RPBE predicts that the (0001) surface of Ag11Sb [R-3m] has an E_ads(S) from RPBE of 0.02 eV.